Computed values

- GaMe3 adsorbed on bare θ-TaN(0001), ending in Ta, not dissociated, surface concentration 1.12E14 cm-2: r²SCAN+rVV10 (remark: the surface is metastable, as it has a lower form; at best metastable, as a reacted form is lower in r2SCAN+rVV10) surface preparation energy (distortion to the adsorption geometry) 0.23 eV, molecular deformation energy on adsorption 1.87 eV, interaction energy of the deformed adsorbate and surface -4.63 eV, non-local dispersion part of the adsorption energy -0.57 eV
- InCp adsorbed on hydroxylated wurtzite ZnO(10-10), with 3.0 terminal OH, 3.0 bridging OH and 3.0 H2O per nm², not dissociated, surface concentration 0.75E14 cm-2: r²SCAN+rVV10 surface preparation energy (distortion to the adsorption geometry) 0.04 eV, molecular deformation energy on adsorption 0.00 eV, interaction energy of the deformed adsorbate and surface -0.59 eV, non-local dispersion part of the adsorption energy -0.31 eV
- Zr(NEtMe)4 adsorbed on β-Si3N4(0001) with 6.0 F and 6.0 NH per nm², not dissociated, surface concentration 0.67E14 cm-2: r²SCAN+rVV10 surface preparation energy (distortion to the adsorption geometry) 0.00 eV, molecular deformation energy on adsorption 0.02 eV, interaction energy of the deformed adsorbate and surface -0.77 eV, non-local dispersion part of the adsorption energy -0.62 eV
- SiMe3(NMe2) adsorbed on hydroxylated monoclinic HfO2(-111), with 2.3 terminal OH, 2.3 bridging OH and 2.3 H2O per nm², not dissociated, surface concentration 0.76E14 cm-2: r²SCAN+rVV10 surface preparation energy (distortion to the adsorption geometry) 0.35 eV, molecular deformation energy on adsorption 0.07 eV, interaction energy of the deformed adsorbate and surface -1.26 eV, non-local dispersion part of the adsorption energy -0.51 eV
- Ti(OMe)4 adsorbed on bare NiAl(110), not dissociated, surface concentration 1.08E14 cm-2: r²SCAN+rVV10 surface preparation energy (distortion to the adsorption geometry) 0.40 eV, molecular deformation energy on adsorption 2.93 eV, interaction energy of the deformed adsorbate and surface -5.88 eV, non-local dispersion part of the adsorption energy -0.76 eV
- CO2 on the fully Si–OH terminated 4H-SiC(0001) surface, not dissociated, surface concentration 1.02E14 cm-2: r²SCAN+rVV10 (remark: an idealized termination) surface preparation energy (distortion to the adsorption geometry) 0.03 eV, molecular deformation energy on adsorption 0.00 eV, interaction energy of the deformed adsorbate and surface -0.28 eV, non-local dispersion part of the adsorption energy -0.13 eV, change in zero-point vibrational energy on adsorption 0.02 eV, highest harmonic wavenumber of the adsorbate 2408 cm⁻¹
- 2,2,6,6-tetramethyl-3,5-heptanedione (enol) adsorbed on Si(100)-(2×1), with one OH and one H on each dimer, and every OH on the same side of the row, not dissociated, surface concentration 0.42E14 cm-2: r²SCAN+rVV10 surface preparation energy (distortion to the adsorption geometry) 0.07 eV, molecular deformation energy on adsorption 0.02 eV, interaction energy of the deformed adsorbate and surface -0.93 eV, non-local dispersion part of the adsorption energy -0.45 eV
- SiBr4 adsorbed on bare Ir(111), coverage 0.98 per nm², intact: r²SCAN+rVV10 (remark: at best metastable, as a reacted form is lower in r2SCAN+rVV10) surface preparation energy (distortion to the adsorption geometry) 0.19 eV, molecular deformation energy on adsorption 3.42 eV, interaction energy of the deformed adsorbate and surface -5.64 eV, non-local dispersion part of the adsorption energy -0.85 eV, change in zero-point vibrational energy on adsorption -0.01 eV, highest harmonic wavenumber of the adsorbate 437 cm⁻¹